Calculated properties

tetragonal Au4O5Te (I4mm) was studied in HSE, where its computed E_g equals 0.00 eV.